First-principles data

* V(110)/AlF3(11−20) interface: r2SCAN+rVV10 interfacial distance 1.56 Å
* Rh(001) on TeO2(100) (paratellurite structure): r2SCAN+rVV10 interfacial distance 1.71 Å